Calculations on DyPt₂AlSi (dysprosium platinum aluminum silicide) (space group No. 129) with PBE yield a calculated density of 11.25 g cm⁻³, a formation energy with respect to competing phases of 5 meV per atom and a DOS(E_F) of 0.57 per eV per atom.